DFT results

1. BaGa2Al4, (110)-cut slab, thickness t ≈ 9 Å (ordered-cell indices), Ge substitution at the outermost Ga sites: PBEsol (remark: doubtful) electronic density of states near the Fermi level (within about 0.2 eV) 0.265 states/eV per atom
2. (110)-oriented monoclinic La3Ni4Si2 surface in C2/m, 14.9 Å thick film: r²SCAN electronic density of states near the Fermi level (within about 0.2 eV) 0.750 states/eV per atom
3. (010)-oriented monoclinic Sc6Te3SeS2 surface in C2/m, 11.6 Å thick film: PBEsol electronic density of states near the Fermi level (within about 0.2 eV) 0.616 states/eV per atom
4. (110)-oriented tetragonal Ta5Mn4Fe surface in P4/mmm, 6.4 Å thick film: PBEsol electronic density of states near the Fermi level (within about 0.2 eV) 1.021 states/eV per atom, near-E_F spin polarization -31.03 %, maximum local spin moment 1.415 Bohr magnetons
5. CuClI in P-1: MVS electronic density of states near the Fermi level (within about 0.2 eV) 0.569 states/eV per atom
6. Pt2Pd7 in P-62m, (10-10) surface, 19.7 Å film: PBEsol electronic density of states near the Fermi level (within about 0.2 eV) 2.039 states/eV per atom
7. (10-10)-oriented trigonal YSc2S3 surface in P-3m1, 6.4 Å thick film: HSEsol+SOC electronic density of states near the Fermi level (within about 0.2 eV) 0.569 states/eV per atom
8. 4H hexagonal Ag: HSE06 electronic density of states near the Fermi level (within about 0.2 eV) 0.239 states/eV per atom, average Fermi velocity 15.85 10⁵ m/s
9. Ni3AgSn3 in Cm, (010) surface, 10.2 Å film: r²SCAN+rVV10 electronic density of states near the Fermi level (within about 0.2 eV) 0.633 states/eV per atom
10. (11-20)-oriented trigonal HfZrN surface in P3m1, 4.8 Å thick film: PBEsol electronic density of states near the Fermi level (within about 0.2 eV) 0.764 states/eV per atom
11. (110)-oriented tetragonal Zr4NbPd3 surface in P4/mmm, 9.6 Å thick film: HSEsol electronic density of states near the Fermi level (within about 0.2 eV) 0.857 states/eV per atom
12. (10-10)-oriented trigonal La2Pd4InAl surface in P-3m1, 11.7 Å thick film: r²SCAN (remark: doubtful) electronic density of states near the Fermi level (within about 0.2 eV) 0.554 states/eV per atom
13. Sc2PtSn, (110) film, about 9 Å thick (on the ordered crystal's own axes), with Hf for the outermost Sc: WC electronic density of states near the Fermi level (within about 0.2 eV) 0.985 states/eV per atom
14. SrAuBi2, (100)-cut slab, with a thickness of about 7 Å, orientation given in the ordered crystal's own axes: r²SCAN (remark: doubtful) electronic density of states near the Fermi level (within about 0.2 eV) 0.603 states/eV per atom
15. (100)-oriented orthorhombic WCrB surface in Immm, 4.6 Å thick film: r²SCAN electronic density of states near the Fermi level (within about 0.2 eV) 0.973 states/eV per atom
16. (11-20)-oriented rhombohedral VTa2NbC4 surface in R-3m, 4.6 Å thick film: HSE12 electronic density of states near the Fermi level (within about 0.2 eV) 0.353 states/eV per atom
17. BaHfAs2 in P63/mmc, (11-20) surface, 10.0 Å film: PBEsol electronic density of states near the Fermi level (within about 0.2 eV) 0.284 states/eV per atom
18. (11-20)-oriented rhombohedral TiV2NiSi2 surface in R-3m, 5.5 Å thick film: PBEsol electronic density of states near the Fermi level (within about 0.2 eV) 1.050 states/eV per atom, near-E_F spin polarization 13.48 %, maximum local spin moment 1.819 Bohr magnetons
19. (100)-oriented tetragonal FeIr2Rh surface in I4/mmm, 3.8 Å thick film: TM electronic density of states near the Fermi level (within about 0.2 eV) 1.375 states/eV per atom, near-E_F spin polarization -11.81 %, maximum local spin moment 3.029 Bohr magnetons
20. (001)-oriented orthorhombic MgLa3Al surface in Cmcm, 5.4 Å thick film: PBEsol electronic density of states near the Fermi level (within about 0.2 eV) 1.148 states/eV per atom
21. (100)-oriented tetragonal Ag4Zn5 surface in I4/mmm, 8.2 Å thick film: r²SCAN electronic density of states near the Fermi level (within about 0.2 eV) 0.316 states/eV per atom
22. LiFePb2O6, (010)-cut slab, with a thickness of about 8 Å, orientation given in the ordered crystal's own axes: LDA (remark: not the ground state) electronic density of states near the Fermi level (within about 0.2 eV) 0.283 states/eV per atom, near-E_F spin polarization 5.53 %, maximum local spin moment 2.984 Bohr magnetons
23. (001)-oriented cubic CrAl12 surface in Im-3, 11.2 Å thick film: LDA electronic density of states near the Fermi level (within about 0.2 eV) 0.470 states/eV per atom
24. Pt3Ni2Au in P4/mmm: v2-sregTM electronic density of states near the Fermi level (within about 0.2 eV) 0.925 states/eV per atom, near-E_F spin polarization -51.67 %, maximum local spin moment 0.855 Bohr magnetons